Computed values

* La3AgGeS7 in P63, at 300 K: r²SCAN 100 × F_cubic/F_harmonic at classical thermal displacements 18, four-phonon share of heat-carrying phonon scattering in per cent 8, tunnelling contribution as a percentage of thermal conductivity 9
* calcium selenite in Pnma, orthorhombic, at 300 K: r²SCAN 100 × F_cubic/F_harmonic at classical thermal displacements 16, four-phonon share of heat-carrying phonon scattering in per cent 6, tunnelling contribution as a percentage of thermal conductivity 7
* Al4GeS7 in Pmn21, at 300 K: r²SCAN 100 × F_cubic/F_harmonic at classical thermal displacements 18, four-phonon share of heat-carrying phonon scattering in per cent 32, tunnelling contribution as a percentage of thermal conductivity 43
* Ag2TeO5 in Cc, monoclinic, at 300 K: r²SCAN 100 × F_cubic/F_harmonic at classical thermal displacements 16, four-phonon share of heat-carrying phonon scattering in per cent 28, tunnelling contribution as a percentage of thermal conductivity 22
* nickel gallium chromium sulfide (NiGaCr4S8) in F-43m, cubic, at 300 K: r²SCAN 100 × F_cubic/F_harmonic at classical thermal displacements 17, four-phonon share of heat-carrying phonon scattering in per cent 6, tunnelling contribution as a percentage of thermal conductivity 1
* lanthanum magnesium gold phosphide (LaMgAuP2) in P3m1, trigonal, at 300 K: r²SCAN 100 × F_cubic/F_harmonic at classical thermal displacements 21, four-phonon share of heat-carrying phonon scattering in per cent 21, tunnelling contribution as a percentage of thermal conductivity 6
* ordered Mg0.5Zn0.5S in Pmn21, orthorhombic, at 600 K: r²SCAN 100 × F_cubic/F_harmonic at classical thermal displacements 29, four-phonon share of heat-carrying phonon scattering in per cent 18, tunnelling contribution as a percentage of thermal conductivity 3
* Li2Ti3O7 in P21/m, at 300 K: r²SCAN 100 × F_cubic/F_harmonic at classical thermal displacements 15, four-phonon share of heat-carrying phonon scattering in per cent 7, tunnelling contribution as a percentage of thermal conductivity 17